Calculated properties

* monoclinic C4Br2F6Te (#15): rVV10 ΔHf -0.84 eV per atom
* Cr2N (I41/amd): RPA@r²SCAN ΔHf -0.34 eV per atom; vs experimental value: Cr2N (P-31m): formation enthalpy -114.7 kJ/mol (298 K)
* tetragonal MgLuCu2 (#123): MACE-MPA-0 (machine-learned potential) ΔHf -0.19 eV per atom
* orthorhombic BaSnBi2 (#63): PBEsol ΔHf -0.48 eV per atom
* trigonal V2Re2STe7 (#156): r²SCAN+rVV10 ΔHf -0.20 eV per atom
* Pd4NiCuGa2 (P4/mmm): MS1 (remark: doubtful: it includes the strain energy of another functional's geometry) ΔHf -0.47 eV per atom
* orthorhombic SrY2S3 (#71): HSE06 (remark: doubtful: it includes the strain energy of another functional's geometry) ΔHf -2.17 eV per atom
* orthorhombic La3Ag2NiGa2Sn (#44): r²SCAN+rVV10 ΔHf -0.53 eV per atom